{"formula": "hydroxylated hexagonal La2O3(0001), with 10.0 OH per nm²", "case": "reaction O-H* + Ru(EtCp)2 → O-Ru(EtCp)* + EtCpH (Ru(EtCp)2 = bis(ethylcyclopentadienyl)ruthenium) at a full inhibitor layer of aniline (bound by aniline + OH* → C6H6N* + H2O; 3.3 per nm²), 1.20 nm² cell, gas at 10 Pa", "xc": "transition-state theory on rev-vdW-DF2//r²SCAN+rVV10", "remark": "not checked against measurements; from a constrained structure, not a true saddle; the slab has a lower form; the surface has many forms, and lower ones may exist; with estimated vibrations", "decadic logarithm of the rate coefficient in s⁻¹ for reaction out of the adsorbed state at 250 °C": -40.9}
{"formula": "TiN(111), with a full layer of O in the places of the next N, and H on one O in three, carrying the product of Ru(chd)(CO)3 → Ru(chd)(CO)2* + CO", "case": "reaction Ru(chd)(CO)2* + H2 → RuH(CO)2(chd·H)* (and then RuC8H10O2 leaves to the gas), at a gas pressure of 10 Pa, in a 0.93 nm² simulation cell", "xc": "transition-state theory on optB88-vdW//r²SCAN+rVV10", "remark": "not checked against measurements; a higher saddle may lie on the way; an unconfirmed saddle; from a constrained structure, not a true saddle", "decadic logarithm of the rate coefficient in s⁻¹ for reaction out of the adsorbed state at 250 °C": 6.7}
{"formula": "clean Pt(111)", "case": "reaction [C2H3O2]* + MoO2Cl2 → Cl* + [C2H3O2]MoO2Cl* at a full inhibitor layer of acetic acid (bound by AcOH → C2H3O2* + ½ H2; 7.2 per nm²), at a gas pressure of 10 Pa, in a 1.67 nm² simulation cell", "xc": "transition-state theory on optB88-vdW//r²SCAN+rVV10", "remark": "not checked against measurements; with estimated vibrations", "decadic logarithm of the rate coefficient in s⁻¹ for reaction out of the adsorbed state at 400 °C": 0.0}
{"formula": "hydroxylated monoclinic ZrO₂ (1̄11) surface with a bridging OH density of 4.5 nm⁻²", "case": "reaction O-H* + Ru(EtCp)(dmpd) → O-Ru(dmpd)* + EtCpH (Ru(EtCp)(dmpd) = (2,4-dimethylpentadienyl)(ethylcyclopentadienyl)ruthenium), at a gas pressure of 10 Pa, in a 1.33 nm² simulation cell", "xc": "transition-state theory on HSE06-D3(BJ)//r²SCAN+rVV10", "remark": "r2SCAN+rVV10 missed its lab check on sticking probabilities; crowded by its periodic images", "decadic logarithm of the rate coefficient in s⁻¹ for reaction out of the adsorbed state at 250 °C": -3.7}
{"formula": "m-HfO₂(1̄11) with surface hydroxyls present as bridging OH (2.3 nm⁻²) and terminal OH (2.3 nm⁻²)", "case": "reaction O-H* + HfCl4 → O-HfCl3* + HCl at a full inhibitor layer of aniline (bound by aniline + OH* → C6H6N* + H2O; 4.6 per nm²), less one molecule per cell,, at a gas pressure of 10 Pa, in a 1.31 nm² simulation cell", "xc": "transition-state theory on optB88-vdW//r²SCAN+rVV10", "remark": "not checked against measurements; with estimated vibrations", "decadic logarithm of the rate coefficient in s⁻¹ for reaction out of the adsorbed state at 250 °C": 3.1}
{"formula": "clean W(110)", "case": "reaction [C4H9S]* + ZrCp(NMe2)3 → NMe2* + [C4H9S]Zr(C5H5)(NMe2)2 (ZrCp(NMe2)3 = (cyclopentadienyl)tris(dimethylamido)zirconium) at a full inhibitor layer of butanethiol (bound by BuSH → C4H9S* + ½ H2; 6.1 per nm²), less one molecule per cell,, at a gas pressure of 10 Pa, in a 1.48 nm² simulation cell", "xc": "transition-state theory on optB88-vdW//r²SCAN+rVV10", "remark": "not checked against measurements; from a constrained structure, not a true saddle; the reference layer relaxed to a lower form; with estimated vibrations", "decadic logarithm of the rate coefficient in s⁻¹ for reaction out of the adsorbed state at 250 °C": -55.9}
{"formula": "clean Cu(111)", "case": "reaction Ru(tmm)(CO)3 → Ru(tmm)(CO)2* + CO* (Ru(tmm)(CO)3 = tricarbonyl(trimethylenemethane)ruthenium) at a full inhibitor layer of butanoic acid (bound by nPrCOOH → C4H7O2* + ½ H2; 6.1 per nm²), at a gas pressure of 10 Pa, in a 1.48 nm² simulation cell", "xc": "transition-state theory on optB88-vdW//r²SCAN+rVV10", "remark": "not checked against measurements; a higher saddle may lie on the way; a surface atom is drawn up, over an unknown barrier; an unconfirmed saddle; the inhibitors move aside, over an unknown barrier; with estimated vibrations", "decadic logarithm of the rate coefficient in s⁻¹ for reaction out of the adsorbed state at 250 °C": -13.8}
{"formula": "Si(100)-(2×1), with one NH2 and one H on each dimer, and every NH2 on the same side of the row", "case": "reaction Si-H* + MoOCl4 → Si-Cl* + MoHOCl3, 1.18 nm² cell, gas at 10 Pa", "xc": "transition-state theory on rev-vdW-DF2//r²SCAN+rVV10", "remark": "this method missed its lab check on sticking probabilities; an electron probably moves on adsorption; with estimated vibrations", "decadic logarithm of the rate coefficient in s⁻¹ for reaction out of the adsorbed state at 250 °C": 5.3}
{"formula": "amorphous Si2N2O with 1.7 NH2, 3.4 OH and 3.4 NH per nm²", "case": "reaction N-H* + Hf(OtBu)4 → N-Hf(OtBu)3* + tBuOH (Hf(OtBu)4 = tetrakis(tert-butoxo)hafnium), 1.18 nm² cell, gas at 10 Pa", "xc": "transition-state theory on HSE06-D3(BJ)//r²SCAN+rVV10", "remark": "r2SCAN+rVV10 missed its lab check on sticking probabilities; a lower, reacted state exists; crowded by its periodic images; its edge-sharing tetrahedra may be unusually reactive; one patch of a glass that a learned potential made; the slab has a lower form; with estimated vibrations", "decadic logarithm of the rate coefficient in s⁻¹ for reaction out of the adsorbed state at 250 °C": 6.9}
{"formula": "amorphous Al₂O₃ film surface with an areal OH density of 7.2/nm²", "case": "reaction MoCl5 → MoCl4* + Cl* at a full inhibitor layer of FC6H4NH2 (bound by FC6H4NH2 + OH* → C6H5NF* + H2O; 3.6 per nm²), at a gas pressure of 10 Pa, in a 1.11 nm² simulation cell", "xc": "transition-state theory on HSE06-D3(BJ)//r²SCAN+rVV10", "remark": "not checked against measurements; an unconfirmed saddle; one patch of a glass that a learned potential made; the adsorbed precursor is ionized, so this holds only at about one per cell; the slab has a lower form; with estimated vibrations", "decadic logarithm of the rate coefficient in s⁻¹ for reaction out of the adsorbed state at 400 °C": 0.8}
{"formula": "methylated amorphous SiO₂ as a model for SiOCH, with 2.8 Si–CH₃ nm⁻² and 1.4 OH nm⁻²", "case": "reaction PhPO3H2 → C6H6O3P* + H* (by O-H scission, opening one of the surface's Si-O bonds; PhPO3H2 = phenylphosphonic acid), at a gas pressure of 10 Pa, in a 1.45 nm² simulation cell", "xc": "transition-state theory on optB88-vdW//r²SCAN+rVV10", "remark": "r2SCAN+rVV10 missed its lab check on sticking probabilities; a lower path may exist; one patch of a glass that a learned potential made; the slab may have a lower form; with estimated vibrations", "decadic logarithm of the rate coefficient in s⁻¹ for reaction out of the adsorbed state at 250 °C": -4.7}
{"formula": "Co native oxide surface model: wurtzite CoO(0001), 5.7 OH/nm², all bridging", "case": "reaction O-H* + Hf(NMe2)4 → O-Hf(NMe2)3* + HNMe2 (Hf(NMe2)4 = tetrakis(dimethylamido)hafnium) at a full inhibitor layer of butylphosphonic acid (bound by BuPO3H2 → PC4H10O3* + H*; 2.8 per nm²), at a gas pressure of 10 Pa, in a 1.40 nm² simulation cell", "xc": "transition-state theory on HSE06-D3(BJ)//r²SCAN+rVV10", "remark": "not checked against measurements; a surface atom is drawn up, over an unknown barrier; an unconfirmed saddle; other bonds change too; the true top may be higher; with estimated vibrations", "decadic logarithm of the rate coefficient in s⁻¹ for reaction out of the adsorbed state at 250 °C": 8.5}
{"formula": "bare Ru(0001)", "case": "reaction [C9H15N2]* + Hf(NMe2)4 → NMe2* + [C9H15N2]Hf(NMe2)3* (Hf(NMe2)4 = tetrakis(dimethylamido)hafnium) at a full inhibitor layer of 1,3-diisopropylimidazol-2-ylidene (bound by IiPr → C9H15N2* + ½ H2; 1.9 per nm²), 1.57 nm² cell, gas at 10 Pa", "xc": "transition-state theory on optB88-vdW//r²SCAN+rVV10", "remark": "not checked against measurements; from a constrained structure, not a true saddle; with estimated vibrations", "decadic logarithm of the rate coefficient in s⁻¹ for reaction out of the adsorbed state at 250 °C": -32.3}
{"formula": "clean Mo(110)", "case": "reaction Mo(CO)6 → Mo(CO)5* + CO* at a full inhibitor layer of 3-hexyne (bound by hexyne → C6H9* + ½ H2; 3.3 per nm²), less one molecule per cell,, at a gas pressure of 10 Pa, in a 1.54 nm² simulation cell", "xc": "transition-state theory on rev-vdW-DF2//r²SCAN+rVV10", "remark": "not checked against measurements; from a constrained structure, not a true saddle; other bonds change too; the inhibitors move aside, over an unknown barrier; the top may be a constrained point on the way into the layer; with estimated vibrations", "decadic logarithm of the rate coefficient in s⁻¹ for reaction out of the adsorbed state at 250 °C": 10.6, "log10 kr (reverse reaction, kr in s⁻¹) at 250 °C": -16.3, "log10 of the reactive uptake coefficient at 250 °C": -5.7}
{"formula": "clean TiC(100) surface", "case": "reaction Hf(NMe2)4 → C8H23HfN4* + H* (by C-H scission; Hf(NMe2)4 = tetrakis(dimethylamido)hafnium) at a full inhibitor layer of butanethiol (bound by BuSH → C4H9S* + H*; 2.5 per nm²), less one molecule per cell,, at a gas pressure of 10 Pa, in a 1.21 nm² simulation cell", "xc": "transition-state theory on optB88-vdW//r²SCAN+rVV10", "remark": "not checked against measurements; crowded by its periodic images; with estimated vibrations", "decadic logarithm of the rate coefficient in s⁻¹ for reaction out of the adsorbed state at 250 °C": -5.9}
{"formula": "2×1 reconstruction of the Si₀.₅Ge₀.₅ (100) surface terminated with one hydrogen per dimerized atom", "case": "reaction Ge-H* + SiH3Cl → Ge-SiH3* + HCl, at a gas pressure of 10 Pa, in a 1.22 nm² simulation cell", "xc": "transition-state theory on HSE06-D3(BJ)//r²SCAN+rVV10", "remark": "r2SCAN+rVV10 missed its lab check on sticking probabilities; one random arrangement of the alloy; with estimated vibrations", "decadic logarithm of the rate coefficient in s⁻¹ for reaction out of the adsorbed state at 250 °C": -3.6}